{"compound": "wurtzite ZnO", "space_group": "P63mc", "system": "Na on Zn's site next to a vacancy of O, charge 0, spin 1/2, about Cs symmetry", "method": "r2SCAN on HSE06 geometries", "remark": "this charge is never the stable one", "net spin on all the Na atoms [electrons]": 0.08, "net spin on all the O atoms [electrons]": 0.36, "net spin on all the Zn atoms [electrons]": 0.55}